Computed values

hydroxylated (101) face of α-cristobalite SiO2 with 4.9 OH nm⁻² present as single silanols, band of the Hf-O stretch of OH bonded to Hf (one mode per cell) at the reacting site before the step O-HfCl2(OH)* + H2O → O-HfCl(OH)2* + HCl (earlier: HfCl4 binds at O-H and loses Cl as HCl, then H2O replaces the grafted group's Cl with OH, releasing HCl), 1.6 nm² per periodic cell by DFT-PBEsol → mean length of the stretching bonds 2.006 Å